Simulation summary

formula & case & functional & remark & zinc-67 quadrupolar coupling magnitude C_Q averaged across 12 sites where the atom is zinc [MHz] & smallest absolute ⁶⁷Zn quadrupole coupling constant C_Q among 12 sites occupied by Zn [MHz] & highest absolute value of C_Q(⁶⁷Zn) across 12 Zn-occupied sites [MHz] & ⁶⁷Zn NQCC (C_Q) magnitude scatter (1σ, N = 12 Zn sites) [MHz] & mean abs(C_Q) of ⁶⁷Zn over 7 sites coordinated by 3 O [MHz] & mean abs(C_Q) of ⁶⁷Zn over 4 sites coordinated by 4 O [MHz] \\
\hline
amorphous gallium-zinc oxide (2:1 Ga:Zn) & metal atom (of those within 4 Å) whose 1s level changes most at an O vacancy (charge +2) & HSE06 on r2SCAN geometries & such values missed their lab check; a learned potential made the glass; some sites include a lasting rearrangement of the glass & 41.4 & 21.4 & 58.0 & 13.5 & 51.7 & 27.6 \\